Formula & System & Functional & Remark & Result \\
\hline
amorphous SiO2 with 4.1 OH per nm² & reaction (O)2GaMe* + H2O → (O)2Ga(OH)* + CH4 (co-reactant's ligand exchange; following O-H* + GaMe3 → O-GaMe2* + CH4 and then O-H* + O-GaMe2* → (O)2GaMe* + CH4; the grafted Ga is bonded to two O of the surface), 1.45 nm² cell & r2SCAN+rVV10 & this method missed its lab check on barriers; one patch of a glass that a learned potential made & E(TS) − E(adsorbed reactants) 1.68 eV; ΔE‡ relative to separated reactants 0.59 eV; E$_a$,rev (from adsorbed products) 1.38 eV \\
(110) face of germanium capped with chlorine atoms & reaction GeCl2(g) + Cl* → GeCl3* (insertion in a surface bond) at a surface Ge atom, cell cross-section 1.36 nm² parallel to the surface & ωB97M-V//r2SCAN+rVV10 & not checked against measurements; includes the strain of a crowded layer & surface reaction barrier from the adsorbed reactant, E$_{act}$ 1.34 eV; apparent activation energy (TS relative to the separated reactants) 0.88 eV; reverse activation energy 0.23 eV; max(E$_j$ − E$_i$) over all states i and later states j of the reaction path 1.34 eV \\
H/Si(110) at a coverage of one H on every top-layer Si atom & etch step (*Si)Si(OH)3 + HF(g) → *SiH + SiF(OH)3(g) (HF breaking the last Si-Si back bond; once the site has reacted with 2 H2O), computational cell spanning 1.25 nm² in the surface plane & rev-vdW-DF2//r2SCAN+rVV10 & r2SCAN+rVV10 missed its lab check on barriers & E(TS) − E(adsorbed reactants) 1.55 eV; E(TS) − E(separated reactants) 1.07 eV \\
OH/NH-terminated β-Si$_3$N$_4$(0001) (6.0 OH/nm², 6.0 NH/nm²) & etch step (*N)Si(OH)3 + H2O(g) → *NH + Si(OH)4(g) (H2O breaking the last Si-N back bond, with a neighbouring group of the surface as the proton's relay; once the site has reacted with 2 H2O), computational cell spanning 1.50 nm² in the surface plane & HSE06-D3(BJ)//r2SCAN+rVV10 with a CCSD(T) cluster correction & r2SCAN+rVV10 missed its lab check on barriers; the reference surface relaxed to a lower form; the surface is metastable, as it has a lower form & E(TS) − E(adsorbed reactants) 1.91 eV; E(TS) − E(separated reactants) 1.32 eV; reverse barrier height measured from the adsorbed product state 2.03 eV \\